UBC in Cmcm, +0.8% biaxial strain in the (001) plane; HSE06; atomic volume: 11.5 Å^3/atom
Ga7N2As3Sb2 in R3m, at 2 GPa; r2SCAN; atomic volume: 20.5 Å^3/atom
GeTe3Tl in P2_1/m, at 2 GPa; HSE06 (remark: doubtful: the cells may differ in a second way, such as a distortion that only some of them made, so their differences needn't come from the stated change); N(E) within ~0.2 eV of EF: 0.281 states/eV per atom
ordered Pd2Ge0.5Si0.5 in P4/mmm; HSE06 (remark: doubtful: it includes the strain energy of another functional's geometry); E_f: -0.67 eV atom⁻¹
Cd3PbTe4 in Pm-3m; PET-MAD-S 1.6 (machine-learned potential); isotropic shear modulus μ (Hill approximation): 24.31 GPa; aggregate Young's modulus Y (VRH): 61.98 GPa; elastic constant C11: 90.85 GPa; elastic constant C12: 23.40 GPa; elastic constant C44: 19.48 GPa; Poisson's ratio (Hill): 0.275
Co4RhRu in C2/m; SevenNet-l3i5 (machine-learned potential); bulk elastic modulus: 199 GPa
Hg2PbSe2Te in P3m1; r2SCAN (remark: doubtful); calculated electronic band gap: 0.00 eV
Mn5FePt2Ni8 in P-1; MS0; N(E) within ~0.4 eV of EF: 0.750 states/eV per atom; near-EF spin polarization: -3.70 %; maximum spin magnetic moment on a single atom: 3.630 Bohr magnetons